C₂₀H₈N₂S₄ (P2₁) was studied in r2SCAN+rVV10, where its nearest neighbours (C–H) equals 1.08 Å, its nearest neighbours (C–N) equals 1.33 Å, its nearest neighbours (C–C) equals 1.36 Å and its nearest neighbours (C–S) equals 1.72 Å.